First-principles data

When monoclinic Ba6AgSe2I3 [C2/m] is calculated with r2SCAN+rVV10, the Fermi-level DOS projected onto Ag 4d orbitals (per eV per Ag atom) is 0.038, the Fermi-level DOS projected onto Ba 5d orbitals (per eV per Ba atom) is 0.51, the Fermi-level DOS projected onto Se 4p orbitals (per eV per Se atom) is 0.031 and the Fermi-level DOS projected onto I 5p orbitals (per eV per I atom) is 0.018. When monoclinic Zr2Co2Ge [C2/c] is calculated with r2SCAN, the magnetic moment per atom is 0.00 μB per atom. We ran r2SCAN on Sr2Au3Zn4Bi [P-4m2] and found that its EFG tensor eigenvalue Vzz for Sr is -1.50 ×10²¹ V/m², its EFG asymmetry parameter η at the Sr site is 0.50, its magnitude of e²qQ/h at the Sr site is 11.1 MHz, its Sr NQR frequency ν_NQR (highest line) is 1.81 MHz, its EFG tensor eigenvalue Vzz for Bi is -55.0 ×10²¹ V/m² and its EFG asymmetry parameter η at the Bi site is 0.00. We ran r2SCAN on trigonal Ag6SbO6 [P-31c] and found that its E_form is -0.54 eV/atom. We ran r2SCAN on AlNb3(PO4)6 [R3] and found that its Pugh ratio (K/G) is 1.95, its longitudinal wave speed cL is 7.00 km s⁻¹, its shear sound velocity is 3.86 km s⁻¹, its average sound velocity is 4.30 km s⁻¹, its Debye temperature θD is 534 K and its minimum lattice contribution to the thermal conductivity is 1.4 W/m-K. We ran r2SCAN+U on FeSc2TiO6 [P1] and found that its n(O 2p) per atom summed over filled states is 5.0 and its barycentre of the filled part of the O 2p band referenced to the valence band edge Ev is -3.87 eV. We ran r2SCAN+rVV10 on monoclinic C10H10CdCl4N2 [C2/c] and found that its theoretical energy gap is 2.12 eV. We ran r2SCAN+rVV10 on orthorhombic HgH4TeO6 [Pna2_1] and found that its EFG tensor eigenvalue Vzz for Te is 4.29 ×10²¹ V/m² and its EFG asymmetry parameter η at the Te site is 0.67. When trigonal Rb2ReF6 [P-3m1] is calculated with HSE06, the theoretical energy gap is 4.13 eV. When tetragonal Rb2BaOsO4 [I-4] is calculated with r2SCAN, the avg. Bader charge (Rb) is 0.82 e, the avg. Bader charge (Ba) is 1.60 e, the avg. Bader charge (Os) is 1.58 e and the avg. Bader charge (O) is -1.20 e. When Y2Co7B3 [P6/mmm] is calculated with r2SCAN, the volume per atom is 11.5 Å^3/atom. We ran r2SCAN on monoclinic Mg2Te3O8 [C2/c] and found that its C46 is -1.2 GPa. We ran r2SCAN + SOC on monoclinic C12H18N4O6 [P2_1/c] and found that its spin-splitting energy ΔE (VB) is 0.00 meV, its linear-in-k valence-band spin-splitting parameter is 0.00 eV Å, its conduction-electron spin splitting is 0.00 meV and its spin-splitting strength α in the conduction band is 0.00 eV Å. We ran r2SCAN on monoclinic K3La(PO4)2 [P2_1/m] and found that its C11 is 88.0 GPa, its C12 is 29.4 GPa, its C13 is 35.3 GPa, its C22 is 96.9 GPa, its C23 is 34.4 GPa and its C33 is 130 GPa. When rhombohedral BaMgCuGa [R3m] is calculated with r2SCAN, the N(EF) is 0.46 per eV per atom. When tetragonal Sr2RuCuN [P4/mmm] is calculated with r2SCAN, the volume per atom is 21.7 Å^3/atom. We ran r2SCAN on tetragonal WFe3 [P4/mmm] and found that its real part of the dielectric constant at a wavelength of 633 nm is -0.09 and its imaginary part of the dielectric constant at a wavelength of 633 nm is 26. We ran r2SCAN on orthorhombic TmAuAl [Pnma] and found that its reflectivity at 450 nm is 46 %, its reflectivity at 550 nm is 54 %, its reflectivity at 633 nm is 55 % and its reflectivity at 650 nm is 55 %. When rhombohedral Tl4YAc3Te8 [R-3m] is calculated with r2SCAN+rVV10, the hull distance is 30 meV/atom, the cohesive energy of the solid is 4.13 eV/atom, the crystallographic density Dx is 7.06 g/cm³ and the formation energy with SOC is -1.255 eV/atom. When monoclinic Rb2LaPmSe4 [P2/m] is calculated with r2SCAN+rVV10, the E_form is -2.06 eV/atom. When tetragonal Ir2AgZn9 [P4/mmm] is calculated with r2SCAN, the E_form is -0.17 eV/atom. We ran r2SCAN+U+rVV10 on monoclinic KCaVBr6 [C2/c] and found that its electron DOS mass mde is 6.5 m0, its electron effective density of states (Nc) at 300 K is 4.2e+20 cm⁻³, its separation between the lowest conduction band and the next one of the same spin is 0.00 eV, its ΔE from CBM to opposite-spin CBM is 1.24 eV, its effective hole mass is 6.3 m0 and its m*_DOS,h is 6.3 m0. When orthorhombic ordered Sr0.5Ca0.5Si [Pmc2_1] is calculated with r2SCAN, the N(EF) is 0.30 per eV per atom. When orthorhombic Ag2GeSe2S [Cmc2_1] is calculated with GW (G0W0@r2SCAN), the quasiparticle residue at the top of the valence band is 0.75 and the quasiparticle weight at the conduction band minimum is 0.77.